Relaxed structures from a DFT study of the gas-phase abstraction Co(tmeda)Cl2 + NH2 → Co(CH3N(CH3)CH2CHN(CH3)CH3)Cl2 + NH3; tmeda: tetramethylethylenediamine

They can include metastable forms and fragments. Learned potentials proposed many of the starting structures.

The products' complex (6 C, 2 Cl, 1 Co, 18 H and 3 N atoms, triplet), relaxed in ωB97X-D3(BJ):
30
pbc="F F F"
Co 0.851 -1.034 0.375
C -2.222 -1.147 -1.543
H -2.587 -1.578 -0.601
H -1.609 -1.907 -2.062
H -3.084 -0.905 -2.183
N -1.451 0.05 -1.267
C -0.901 0.735 -2.429
H -1.55 0.538 -3.293
H -0.878 1.821 -2.264
H 0.125 0.387 -2.646
C -0.887 0.184 -0.025
H -1.501 -0.258 0.769
H 0.859 -2.827 -1.686
C -0.107 1.423 0.345
H 0.474 1.77 -0.519
H -0.747 2.26 0.695
N 0.849 0.989 1.38
C 2.074 1.791 1.379
H 2.558 1.72 0.397
H 1.861 2.851 1.622
H 2.763 1.39 2.136
C 0.236 1.01 2.712
H 0.918 0.546 3.435
H -0.687 0.419 2.72
H 0.013 2.05 3.021
Cl 0.269 -2.179 2.262
Cl 2.293 -0.313 -1.261
N 0.71 -2.911 -0.686
H 1.488 -3.435 -0.297
H -0.132 -3.44 -0.488

The reactants' complex (6 C, 2 Cl, 1 Co, 18 H and 3 N atoms, triplet), relaxed in ωB97X-D3(BJ):
30
pbc="F F F"
Co 1.982 -1.074 0.681
C -2.797 0.825 -1.537
H -3.417 0.856 -0.627
H -3.471 0.702 -2.4
H -2.293 1.809 -1.648
N -1.881 -0.299 -1.473
C -1.065 -0.421 -2.67
H -0.429 0.465 -2.874
H -1.722 -0.57 -3.542
H -0.401 -1.293 -2.583
C -1.136 -0.383 -0.229
H -0.543 -1.313 -0.252
H -1.865 -0.49 0.591
C -0.2 0.802 0.048
H -0.779 1.705 0.316
H 0.383 1.025 -0.856
N 0.779 0.538 1.131
C 0.1 0.31 2.423
H -0.562 1.16 2.664
H 0.856 0.192 3.208
H -0.496 -0.611 2.378
C 1.698 1.691 1.25
H 1.136 2.606 1.505
H 2.438 1.483 2.035
H 2.218 1.834 0.294
Cl 3.125 -1.305 2.538
Cl 2.551 -0.633 -1.393
N 1.682 -2.903 0.421
H 2.153 -3.487 1.112
H 1.955 -3.221 -0.51

The products' complex (6 C, 2 Cl, 1 Co, 18 H and 3 N atoms, triplet), relaxed in ωB97X-D3(BJ):
30
pbc="F F F"
Co 0.972 -0.831 -0.3
C 1.652 1.996 0.667
H 1.628 2.185 -0.416
H 2.684 1.756 0.961
H 1.335 2.905 1.212
N 0.784 0.856 0.974
C 0.884 0.476 2.388
H 0.581 1.312 3.047
H 1.922 0.196 2.618
H 0.254 -0.399 2.588
C -0.622 1.096 0.563
H -1.179 1.645 1.351
H -0.595 1.719 -0.339
C -1.169 -0.265 0.231
H 3.798 -0.702 -0.041
H -1.202 -0.991 1.05
N -2.196 -0.436 -0.66
C -2.51 -1.81 -1.022
H -2.296 -2.473 -0.173
H -1.887 -2.138 -1.874
H -3.572 -1.893 -1.298
C -2.517 0.555 -1.673
H -3.51 0.321 -2.085
H -2.569 1.559 -1.228
H -1.774 0.559 -2.487
Cl 0.837 0.098 -2.376
Cl 0.706 -2.806 0.787
N 3.099 -1.217 -0.563
H 3.198 -2.205 -0.346
H 3.263 -1.069 -1.555

The reactants' complex (6 C, 2 Cl, 1 Co, 18 H and 3 N atoms, triplet), relaxed in ωB97X-D3(BJ):
30
pbc="F F F"
Co -1.112 -0.764 0.447
C 1.038 -0.186 2.486
H 0.264 -0.381 3.238
H 1.452 -1.151 2.168
H 1.836 0.446 2.919
N 0.415 0.484 1.332
C -0.221 1.741 1.767
H 0.527 2.405 2.239
H -1.018 1.503 2.482
H -0.678 2.246 0.908
C 1.399 0.741 0.266
H 1.931 1.694 0.438
H 2.152 -0.056 0.29
C 0.702 0.766 -1.082
H 1.424 0.974 -1.892
H -0.066 1.551 -1.093
N 0.013 -0.523 -1.332
C 1.008 -1.591 -1.58
H 1.664 -1.29 -2.416
H 0.485 -2.52 -1.827
H 1.602 -1.792 -0.685
C -0.798 -0.407 -2.559
H -1.425 -1.303 -2.667
H -0.142 -0.321 -3.442
H -1.428 0.488 -2.514
Cl -0.448 -2.854 0.739
Cl -2.29 -0.845 2.311
N -2.385 0.345 -0.209
H -3.18 0.436 0.412
H -2.725 0.162 -1.145
